DFT results

## RuSi (Pm-3m), in shear on (123) along [-1-11], other stresses relaxed
DFT-r2SCAN results
initial shear modulus: 128 GPa

## initially clean α-Al2O3(0001) surface with 2.9 O atoms per nm² each replaced by 2 Br, reaction O(surface) + Br2(g) → 2 Br(surface) + 1/2 O2(g), periodic surface cell, 1.37 nm² in area
rev-vdW-DF2//r2SCAN+rVV10 results
remark: not checked against measurements; a rebuilt layer, which a real surface needn't reach
coverage-averaged reaction energy, 0 → this coverage: -0.04 eV